Al3Au2IrTi2Hf (Amm2) by r2SCAN -> electrons per atom (filled shells, Hf 5d) 3.1, band centre from the Fermi level (filled shells, Hf 5d) -2.54 eV, electrons per atom (filled shells, Ti 3d) 2.8, band centre from the Fermi level (filled shells, Ti 3d) -1.63 eV, electrons per atom (filled shells, Ir 5d) 8.1, band centre from the Fermi level (filled shells, Ir 5d) -3.50 eV
SnCo2TlCl8 (R-3) by r2SCAN+U+rVV10 -> electrons per atom (filled shells, Tl 6s) 2.0, band centre from the valence band top (filled shells, Tl 6s) -4.30 eV, electrons per atom (filled shells, Tl 6p) 0.7, electrons per atom (filled shells, Co 3d) 7.2, band centre from the valence band top (filled shells, Co 3d) -4.09 eV, electrons per atom (filled shells, Sn 5s) 1.5
AcMg3Bi3 (R-3) by r2SCAN+rVV10 -> electrons per atom (filled shells, Ac 6d) 2.0, electrons per atom (filled shells, Ac 5f) 0.4, band centre from the valence band top (filled shells, Ac 5f) -2.34 eV, electrons per atom (filled shells, Bi 6s) 1.7, band centre from the valence band top (filled shells, Bi 6s) -10.37 eV, electrons per atom (filled shells, Bi 6p) 4.4
RhZrAs (Pnma) by r2SCAN -> electrons per atom (filled shells, As 4p) 3.6, band centre from the Fermi level (filled shells, As 4p) -4.71 eV
Cu2AgRbBr4 (I222) by r2SCAN+rVV10 -> electrons per atom (filled shells, Br 4p) 5.6, band centre from the valence band top (filled shells, Br 4p) -3.43 eV
Bi2ZrSc3 (P-4m2) by r2SCAN -> electrons per atom (filled shells, Bi 6p) 3.9, band centre from the Fermi level (filled shells, Bi 6p) -3.43 eV
PtPdTa2 (Cmmm) by r2SCAN -> electrons per atom (filled shells, Ta 5d) 4.0, band centre from the Fermi level (filled shells, Ta 5d) -2.58 eV, electrons per atom (filled shells, Pd 4d) 9.1, band centre from the Fermi level (filled shells, Pd 4d) -3.97 eV, electrons per atom (filled shells, Pt 5d) 8.8, band centre from the Fermi level (filled shells, Pt 5d) -4.36 eV
Ir2VNb (P4/mmm) by r2SCAN -> electrons per atom (filled shells, Nb 4d) 4.2, band centre from the Fermi level (filled shells, Nb 4d) -2.72 eV, electrons per atom (filled shells, V 3d) 3.8, band centre from the Fermi level (filled shells, V 3d) -2.60 eV, electrons per atom (filled shells, Ir 5d) 7.9, band centre from the Fermi level (filled shells, Ir 5d) -3.57 eV
Sn2FeY (P-1) by r2SCAN -> electrons per atom (filled shells, Sn 5p) 2.9, band centre from the Fermi level (filled shells, Sn 5p) -2.91 eV
CeTlK2Cl6 (P21/c) by r2SCAN+U -> electrons per atom (filled shells, Ce 4f) 1.2, band centre from the valence band top (filled shells, Ce 4f) -0.23 eV, electrons per atom (filled shells, Cl 3p) 5.5, band centre from the valence band top (filled shells, Cl 3p) -2.97 eV
PbRbIBr2 (P4/mbm) by r2SCAN+rVV10 -> electrons per atom (filled shells, Rb 4p) 6.0, band centre from the valence band top (filled shells, Rb 4p) -10.83 eV, electrons per atom (filled shells, Pb 6s) 2.0, band centre from the valence band top (filled shells, Pb 6s) -7.19 eV, electrons per atom (filled shells, Pb 6p) 1.5, electrons per atom (filled shells, I 5p) 5.4
Al6Au5Y3 (Pmmn) by r2SCAN -> electrons per atom (filled shells, Y 4d) 2.2, band centre from the Fermi level (filled shells, Y 4d) -2.70 eV, electrons per atom (filled shells, Au 5d) 9.5, band centre from the Fermi level (filled shells, Au 5d) -5.74 eV, electrons per atom (filled shells, Al 3p) 2.4, band centre from the Fermi level (filled shells, Al 3p) -3.56 eV
Mg14NiCoO16 (P4/mmm) by r2SCAN+U -> electrons per atom (filled shells, Ni 3d) 8.2, band centre from the valence band top (filled shells, Ni 3d) -2.82 eV, electrons per atom (filled shells, Co 3d) 7.2, band centre from the valence band top (filled shells, Co 3d) -2.37 eV, electrons per atom (filled shells, O 2p) 5.5, band centre from the valence band top (filled shells, O 2p) -2.74 eV
GaYLaSi (Amm2) by r2SCAN -> electrons per atom (filled shells, La 5d) 2.3, band centre from the Fermi level (filled shells, La 5d) -1.82 eV, electrons per atom (filled shells, La 4f) 0.1, band centre from the Fermi level (filled shells, La 4f) -1.48 eV, electrons per atom (filled shells, Y 4d) 1.9, band centre from the Fermi level (filled shells, Y 4d) -1.80 eV
Y2CeLaN4 (P2/m) by r2SCAN -> electrons per atom (filled shells, La 5d) 1.5, band centre from the Fermi level (filled shells, La 5d) -2.74 eV, electrons per atom (filled shells, La 4f) 0.2, band centre from the Fermi level (filled shells, La 4f) -2.23 eV, electrons per atom (filled shells, Ce 5d) 1.6, band centre from the Fermi level (filled shells, Ce 5d) -2.87 eV
YLiO2 (Pnma) by r2SCAN -> electrons per atom (filled shells, Y 4d) 1.2, band centre from the valence band top (filled shells, Y 4d) -1.81 eV, electrons per atom (filled shells, O 2p) 5.1, band centre from the valence band top (filled shells, O 2p) -1.21 eV